Calculated properties

| crystal | system | functional | remark | adiabatic ionization energy [eV] |
|---|---|---|---|---|
| gaseous Al(iPr)2 | name: diisopropylaluminium | CCSD(T)//ωB97X-D3(BJ) | - | 5.97 |
| gaseous Zn(OtBu) | name: (tert-butoxo)zinc | B2GP-PLYP-D3(BJ)//ωB97X-D3(BJ) | not checked against measurements; the ion is at best metastable | 7.98 |
| gaseous CF3CFCCCF3 | - | ωB97M-V//ωB97X-D3(BJ) | not checked against measurements | 9.28 |
| gaseous GaMe2Et | name: ethyldimethylgallium | CCSD(T)//ωB97X-D3(BJ) | not checked against measurements | 8.22 |